Calculated properties

HSE06 predicts that SnGe3B12 in Ima2, #46 has a theoretical bandgap energy of 1.71 eV.
HSE06 predicts that Rb4KTlCd2Ga2Se8 in Pc, #7 has a theoretical bandgap energy of 2.62 eV.
HSE06 predicts that NaCa2SbO in P4/mmm, #123 has a theoretical bandgap energy of 1.32 eV.
r2SCANh gives YTiTaO6 in P2/m a theoretical bandgap energy of 4.66 eV.
r2SCAN gives pyrite-type SiN2 a theoretical bandgap energy of 5.75 eV.
r2SCAN+rVV10 predicts that La4Mg2N4S in P-3m1, #164 has a theoretical bandgap energy of 0.00 eV.
r2SCAN gives HfSn2O6 in Pnnm, #58 a theoretical bandgap energy of 2.64 eV.
r2SCAN predicts that BeSi3As2 in I-4m2, #119 has a theoretical bandgap energy of 0.72 eV.
HSE06 predicts that Cs2AgSbTe4 in Fddd, #70 has a theoretical bandgap energy of 0.84 eV.
HSE06 gives Zn2Ge3O8 in P4332, #212 a theoretical bandgap energy of 4.58 eV.
optB86b-vdW predicts that Ba8CuZnGa2N8 in Pmmm, #47 has a theoretical bandgap energy of 0.00 eV.
GW (G0W0@r2SCAN) predicts that HgZnBe2Te4 in Pmm2, #25 (start: r²SCAN) has a theoretical bandgap energy of 2.23 eV.